Computed values

Crystal & Symmetry & Functional & Average Bader volume of Tc [Å³] & Average Bader volume of O [Å³] & Average Bader volume of Cl [Å³] \\
\hline
TcOCl4 & P21/c & r2SCAN+rVV10 & 11.7 & 16.7 & 27.9 \\